With PBEsol, we obtain for randomly distributed Mg_Al substitutional defects in RhAl (Pm3̄m) (concentration 24% on the aluminum sublattice, 11.8 per 100 sites overall) a typical nearest-neighbour Mg–Mg separation of 2.96 Å, a typical separation of Mg from its nearest Al neighbour of 2.97 Å, a typical separation of Mg from its nearest Rh neighbour of 2.60 Å, a typical nearest-neighbour Al–Al separation of 2.99 Å, a typical separation of Al from its nearest Rh neighbour of 2.54 Å and a typical nearest-neighbour Rh–Rh separation of 2.93 Å.